Computed values

| compound | space group | functional | result |
|---|---|---|---|
| TiCoAl₂ | P4/mmm | DFT-r2SCAN | mean atoms-in-molecules (AIM) basin volume for Ti 13.1 Å3; mean atoms-in-molecules (AIM) basin volume for Co 20.1 Å3; mean atoms-in-molecules (AIM) basin volume for Al 11.0 Å3 |
| Sc₂ZrGa₄ | I4/mmm | DFT-r2SCAN | mean atoms-in-molecules (AIM) basin volume for Sc 11.5 Å3; mean atoms-in-molecules (AIM) basin volume for Zr 18.1 Å3; mean atoms-in-molecules (AIM) basin volume for Ga 22.4 Å3 |
| CsCuNpSe3 | Cmcm | r²SCAN+rVV10 | mean atoms-in-molecules (AIM) basin volume for Cs 36.8 Å3; mean atoms-in-molecules (AIM) basin volume for Cu 14.7 Å3; mean atoms-in-molecules (AIM) basin volume for Np 19.9 Å3; mean atoms-in-molecules (AIM) basin volume for Se 33.8 Å3 |
| ScRu2Ga | P4/mmm | DFT-r2SCAN | mean atoms-in-molecules (AIM) basin volume for Sc 9.2 Å3; mean atoms-in-molecules (AIM) basin volume for Ru 18.4 Å3; mean atoms-in-molecules (AIM) basin volume for Ga 12.9 Å3 |
| La₂IrPd | Amm2 | DFT-r2SCAN | mean atoms-in-molecules (AIM) basin volume for La 22.1 Å3; mean atoms-in-molecules (AIM) basin volume for Ir 28.7 Å3; mean atoms-in-molecules (AIM) basin volume for Pd 25.5 Å3 |
| Ca₃PtSn₃ | C2/m | DFT-r2SCAN | mean atoms-in-molecules (AIM) basin volume for Ca 15.3 Å3; mean atoms-in-molecules (AIM) basin volume for Pt 31.3 Å3; mean atoms-in-molecules (AIM) basin volume for Sn 36.9 Å3 |
| Mg4Zr3 | I4/mmm | DFT-r2SCAN | mean atoms-in-molecules (AIM) basin volume for Mg 14.4 Å3; mean atoms-in-molecules (AIM) basin volume for Zr 33.3 Å3 |
| AgGa₅Bi | P4/mmm | DFT-r2SCAN | mean atoms-in-molecules (AIM) basin volume for Ag 18.6 Å3; mean atoms-in-molecules (AIM) basin volume for Ga 18.9 Å3; mean atoms-in-molecules (AIM) basin volume for Bi 32.3 Å3 |
| Ba₂Au₃Ga₆ | P6̄2m | DFT-r2SCAN | mean atoms-in-molecules (AIM) basin volume for Ba 25.7 Å3; mean atoms-in-molecules (AIM) basin volume for Au 27.7 Å3; mean atoms-in-molecules (AIM) basin volume for Ga 19.7 Å3 |
| NaSrAuSe₂ | P2/c | r²SCAN+rVV10 | mean atoms-in-molecules (AIM) basin volume for Na 9.3 Å3; mean atoms-in-molecules (AIM) basin volume for Sr 19.9 Å3; mean atoms-in-molecules (AIM) basin volume for Au 31.5 Å3; mean atoms-in-molecules (AIM) basin volume for Se 37.0 Å3 |
| Hf4TaFe5 | P4/mmm | DFT-r2SCAN | mean atoms-in-molecules (AIM) basin volume for Hf 13.8 Å3; mean atoms-in-molecules (AIM) basin volume for Ta 15.0 Å3; mean atoms-in-molecules (AIM) basin volume for Fe 16.3 Å3 |
| CaScZn17 | R3m | DFT-r2SCAN | mean atoms-in-molecules (AIM) basin volume for Ca 13.6 Å3; mean atoms-in-molecules (AIM) basin volume for Sc 13.1 Å3; mean atoms-in-molecules (AIM) basin volume for Zn 15.6 Å3 |
| Li2AgAsI6 | R3 | r²SCAN+rVV10 | mean atoms-in-molecules (AIM) basin volume for Li 4.1 Å3; mean atoms-in-molecules (AIM) basin volume for Ag 20.7 Å3; mean atoms-in-molecules (AIM) basin volume for As 18.6 Å3; mean atoms-in-molecules (AIM) basin volume for I 44.2 Å3 |
| Ba₂TeSe₃ | Immm | r²SCAN+rVV10 | mean atoms-in-molecules (AIM) basin volume for Ba 28.5 Å3; mean atoms-in-molecules (AIM) basin volume for Te 32.9 Å3; mean atoms-in-molecules (AIM) basin volume for Se 36.4 Å3 |
| Ag₅(BF₄)F₄ | I4̄ | DFT-r2SCAN | mean atoms-in-molecules (AIM) basin volume for Ag 20.4 Å3; mean atoms-in-molecules (AIM) basin volume for B 1.0 Å3; mean atoms-in-molecules (AIM) basin volume for F 12.8 Å3 |
| Mn3IBr7 | Cm | r²SCAN+U+rVV10 | mean atoms-in-molecules (AIM) basin volume for Mn 11.4 Å3; mean atoms-in-molecules (AIM) basin volume for I 39.7 Å3; mean atoms-in-molecules (AIM) basin volume for Br 34.1 Å3 |